{"compound": "Zr3TiCo4Sb4", "space_group": "P-43m", "method": "LAK", "remark": "doubtful: it includes the strain energy of another functional's geometry", "ΔE_mix vs. F-43m TiCoSb and F-43m ZrCoSb [meV per atom]": 13.24}